r2SCAN predicts that OsO₃ (space group Fd3̄m) has a maximum local magnetic moment of 0.52 μB, a saturation magnetic polarisation Js of 0.00 T, an absolute spin polarisation at the Fermi level of 0.00 % and an energetic preference for ferromagnetism over the lowest-lying alternative ordering of -34.1 meV per magnetic atom.